Computed values

[PET-OMat-S (machine-learned potential)] CuAsO4 in I-4, Ag-for-Cu substitution, 1 out of 4: energy of substitution = 1.0 eV
[DFT-LDA] ordered PtSe1.2Te0.8 in P-3m1, Ga-for-Pt substitution (next to 3 Se and 3 Te), 1 out of 20 (remark: doubtful: it includes the strain energy of another functional's geometry): energy of substitution = 0.1 eV
[GGA-PBEsol] Y2ScGa9 in P4/mmm, Tb-for-Y substitution, 1 out of 4: energy of substitution = -0.1 eV
[GGA-PBEsol] L12 Ni3Si, Pt-for-Si substitution, 1 out of 8: energy of substitution = 2.7 eV
[PET-OMat-S (machine-learned potential)] 2H-NbSe2 in P63/mmc, S substituting for Se, 1 in 16 (remark: doubtful: it includes the strain energy of another functional's geometry): energy of substitution = -0.2 eV
[PET-MAD-S 1.6 (machine-learned potential)] Nb6C3N in R3, P-for-C substitution (site 1 of 3), 1 out of 12: energy of substitution = 1.0 eV
[PET-OMAD-S (machine-learned potential)] γ-Nb4N3 in I4/mmm, Li substituting for Nb (5-fold site), 1 in 20: energy of substitution = 0.0 eV
[GGA-PBEsol] scheelite-type CaMoO4 in I41/a, Cr substituting for Ca, 1 in 4: energy of substitution = 5.5 eV
[r²SCAN] Li5CuO4 in C2/m, Ag-for-Cu substitution, 1 out of 7: energy of substitution = 1.3 eV
[rVV10] α-SnO in P4/nmm, Tl substituting for Sn, 1 in 16: energy of substitution = 0.9 eV
[MACE-MPA-0 (machine-learned potential)] rhombohedral KNbO3, S-for-O substitution, 1 out of 21: energy of substitution = 3.6 eV
[DFT-LDA] ordered CuIn0.75Al0.25Se2 in P1, Hg-for-In substitution (site 1 of 3), 1 out of 6 (remark: doubtful: it includes the strain energy of another functional's geometry): energy of substitution = 1.0 eV
[HSE] Sc2CoSiGe in C2/m, Hf-for-Sc substitution (6-fold site), 1 out of 12: energy of substitution = 0.3 eV
[OFR2] D022 TaPd3 in I4/mmm, Mg substituting for Pd (site 1 of 2), 1 in 27 (remark: doubtful: it includes the strain energy of another functional's geometry): energy of substitution = 0.7 eV
[MACE-MPA-0 (machine-learned potential)] Ca2Pt3InGa4 in C222, Ge substituting for Ga (site 1 of 3), 1 in 12: energy of substitution = 0.2 eV
[r²SCAN] PdPt2NiGe2 in P3m1, Cu-for-Pt substitution (next to 4 Ge, 3 Pd and 3 Pt), 1 out of 12: energy of substitution = 1.2 eV